Simulation summary

- CoSi₂ (Fm3̄m), free-standing 1.24 nm thick (100) film, thickness 9 atomic layers, two Si-terminated surfaces, plus an ordered top-side Cl adlayer, areal density 7.1 at./nm², T = 300 K, I ∥ [001]: RPBE on rescaled r2SCAN geometries (remark: not checked against measurements) ballistic electrical conductance per unit transverse length 12.2 G₀/nm, Sharvin conductance per unit area 0.751 ×10¹⁵ S/m², (G_bal/A)/(G_bal/A)_bulk 0.954, conductivity normalised by its bulk value at the same constant τ 0.730, ballistic conductance ratio G/G_clean (same crystallographic direction) 0.819